compound; symmetry; case; theory; average nearest-neighbor distance [angstrom]; shortest Fe–neighbor distance in the first coordination shell [angstrom]; longest Fe bond length in the first coordination shell [angstrom]
Fe2Si5; P4/mmm; +3% biaxial strain in the (001) plane, other dimensions held; DFT-PBE; 2.379; 2.381; 2.764